DFT results

* tetragonal GeSi3 (space group #115), interstitial hydrogen, an ordered alloy: DD-RSH-CAM d_min(H–Si), q = +1 1.59 Å, d_min(H–Si), q = -1 1.67 Å
* the asymmetric 44.4° grain boundary (1 -11 5)/(-1 -1 1) (Σ21) in CsCl-type RuAl: LAK + Landauer transport (remark: the same calculation in r2SCAN missed its lab check on pure metals' clean boundaries; a form of nearly equal energy has another resistance; may not be converged) specific resistance 1.59 fΩ m², mean probability of electron backscattering into the (1 -11 5) grain for incidence from that grain 67.7 %, mean probability of electron backscattering into the (-1 -1 1) grain for incidence from that grain 68.9 %, G/A (Landauer) 0.4290 ×10¹⁵ S/m²
* pristine Mo(110), ordered monolayer of the phosphonic acid C8H19O3P (R-PO(OH)2 → RPO3H* + ½ H2, R = octyl), 3.58 molecules per nm², 1 per cell: optB88-vdW on rev-vdW-DF2 geometries (remark: not checked against measurements; noisy by about 0.05 eV) bare-surface work function Φ_0 4.85 eV
* Zr-substituted perovskite SrTiO3 (1 Zr on Ti sites per 4 formula units), (111) film at +2% biaxial strain, space group P1: DD-PBE0 on r2SCAN+rVV10 geometries (remark: not checked against measurements; for one orientation of the dopants) calculated VBM–CBM gap 4.16 eV
* HI* on Cl-precovered Ru(0001), 7.9 Cl nm⁻², 1.02 nm² cell: rev-vdW-DF2 (remark: this method missed its lab check on clean surfaces; an adsorbed state may be short-lived; it binds differently on the clean surface) adsorption energy difference from the bare surface (positive if weaker) 0.59 eV
* B1 MgO, fluorine–vacancy defect pair (F_{O}–Va_{Mg}), charge -1: r2SCAN meta-GGA average Bader charge of 4 Mg atoms 2.4 Å from the defect center 1.67 e, average Bader charge of 4 O atoms 2.5 Å from the defect center -1.64 e, Bader charge of one Mg atom 3.2 Å from the defect center 1.67 e, Bader charge of one O atom 3.3 Å from the defect center -1.64 e, average Bader charge of 4 O atoms 3.7 Å from the defect center -1.67 e, Bader charge of one Mg atom 3.7 Å from the defect center 1.67 e
* gaseous Pt(O2CH)⁺, singlet, cation of: (formato)platinum: ωB97X-D3(BJ) distance from central Pt to ligand O 1.968 Å, O–Pt–O valence angle 65 deg
* *SiH3SiH2SiH2 → *SiH2SiH2 + *SiH3 on the Si-terminated (112) facet of tetragonal-phase MoSi2: rev-vdW-DF2 (remark: not checked against measurements) ΔE_rxn (species adsorbed separately) -0.82 eV
* wurtzite GaN with 4.17% Zn and 2.08% Nb on the cation sublattice, stress-free, one quasi-random Ga45Zn2NbN48 cell: r2SCAN+rVV10 calculated density 6.123 g/cm3, effective polar phonon frequency normal to the c axis 545 cm⁻¹, effective frequency of polar phonons polarised along c 518 cm⁻¹
* a-HfO2 with a surface OH coverage of 6.7 per nm², (cyclopentadienyl)tris(dimethylamido)hafnium adsorbed on a full inhibitor layer of acetylacetone (enol) (bound by Hacac + OH* → C5H7O2* + H2O; 3.3 per nm²), 1.19 nm² cell: ωB97M-V//r2SCAN+rVV10 (remark: not checked against measurements; one patch of a glass that a learned potential made) energy of molecular adsorption, with negative values meaning bound -0.88 eV
* S–Lu pair (neutral atoms, isolated), lowest electronic state found, relative to the separate atoms: scalar-relativistic ωB97M-V (remark: not checked against measurements) interatomic potential at 1.2 Å 49.98 eV, interatomic potential at 1.3 Å 32.03 eV, interatomic potential at 1.4 Å 20.16 eV, interatomic potential at 1.5 Å 11.92 eV, interatomic potential at 1.6 Å 5.999 eV, interatomic potential at 1.8 Å -1.056 eV
* amorphous 1:3:2 indium-gallium-zinc oxide, O atom (neighbours Zn at 1.94 Å (which has 4 O), In at 2.05 Å (6 O), Zn at 2.07 Å (6 O), Zn at 2.14 Å (5 O)), defect-free, quenched sample 2, 1 eV broadening, energy scale calibrated to ZnO's measured peak: LAK with a full core hole on r2SCAN geometries (remark: such values missed their lab check; a learned potential made the glass) photon energy at which the O K-edge absorption cross section first reaches 0.25 Mb 531.75 eV, O K-edge XAS centroid (528–548 eV) 538.43 eV, O K-edge NEXAFS peak position (1st of 2) 534.5 eV, O K-edge absorption peak energy (2nd of 2 peaks) 539.2 eV
* Cu_3 cluster on low-cristobalite SiO2(101) with 4.9 single silanol groups per square nanometre, lowest form found, unreacted with the surface: rev-vdW-DF2 (remark: the same calculation in r2SCAN+rVV10 missed its lab check; may include a change of the surface itself) binding energy per atom relative to isolated adatoms (positive = bound) 1.16 eV, E_detach (one atom to an isolated adatom) 1.09 eV, formation energy per atom with respect to bulk metal 1.98 eV, binding energy per atom relative to free atoms (positive = bound) 1.62 eV
* CH3NH2* → CH3* + NH2* over the Si-terminated (011) facet of PtSi (b < a < c): harmonic transition-state theory on r2SCAN+rVV10//rev-vdW-DF2 (remark: the same calculation in rev-vdW-DF2 missed its lab check on barriers) log₁₀ of the forward rate constant k_f (s⁻¹) at 200 °C -4.7, log₁₀ of the forward rate constant k_f (s⁻¹) at 300 °C -1.5, log₁₀ of the forward rate constant k_f (s⁻¹) at 400 °C 0.7, log10 of the reverse rate constant in s⁻¹ at 300 °C, per site at unit coverages -16.6, log10 of the fraction of gas-phase collisions with the surface that lead to reaction at 300 °C -3.6
* bare W(110) surface, reaction Mo(CO)6 → Mo(CO)5* + CO* at a full inhibitor layer of 2,2,6,6-tetramethyl-3,5-heptanedione (enol) (bound by Hthd → C11H19O2* + ½ H2; 1.3 per nm²), 1.48 nm² cell, gas at 10 Pa: transition-state theory on r2SCAN+rVV10 (remark: not checked against measurements; from a constrained structure, not a true saddle; its electronic state is in doubt; the rate leaves out the wait in a deeper state, so may be far too fast; the top may be a constrained point on the way into the layer; with estimated vibrations) log10(net TOF / s⁻¹) at 150 °C, without competing reactions -8.6, log10(net TOF / s⁻¹) at 250 °C, without competing reactions -7.4, log10(net TOF / s⁻¹) at 350 °C, without competing reactions -6.5
* a-InZnO (In:Zn = 1:1), Zn atom (bonded to 5 O; 3.73 Å from the defect) at an O vacancy (charge +2; the missing O was bonded to 3 In and 1 Zn; nearest metals Zn at 2.1 Å, In at 2.4 Å, In at 2.6 Å, In at 2.7 Å and Zn at 2.8 Å): HSE06 on r2SCAN geometries (remark: such values missed their lab check; a learned potential made the glass) ⁶⁷Zn quadrupole coupling constant (C_Q) 20.3 MHz